First-principles data

HSE06-D3(BJ)//r²SCAN+rVV10 with a ωB97M-V cluster correction gives the etch step (*O)2SiF2 + HF(g) → (*O)SiF3 + *OH (HF breaking the Si-O back bond; once the site has reacted with 2 HF) on siloxane-terminated α-quartz SiO₂(0001), bare (1.44 nm² surface cell) (remark: r2SCAN+rVV10 missed its lab check on barriers) an activation barrier (from the adsorbed state) of 0.91 eV, a transition-state energy (relative to the separated reactants) of 0.68 eV and a reverse barrier of 0.93 eV.